Computed values

Task: estimate the PBE+D3(BJ) result for MoSeTe [P-6m2] (remark: doubtful).
Answer: low-frequency dielectric constant 18

Task: estimate the GGA-PBE result for rock-salt CsBr [Fm-3m].
Answer: low-frequency dielectric constant 6
Measurements on CsBr (CsCl structure, Pm-3m) find a static permittivity of 6.45 (75 K).

Task: estimate the GGA-PBEsol result for FeSeS [P2₁2₁2] (2 + 2 superlattice) (remark: doubtful).
Answer: low-frequency dielectric constant 33

Q: What does PBE+D3(BJ) give for orthorhombic SiS₂?
A: The low-frequency dielectric constant is 6.

Task: estimate the GGA-PBEsol result for HfTiO4 [P-421m] (2 + 2 superlattice).
Answer: low-frequency dielectric constant 137
Experiment gives HfTiO4 (phase not stated) a static permittivity of 34.6 (ceramic, furnace-cooled (low) form).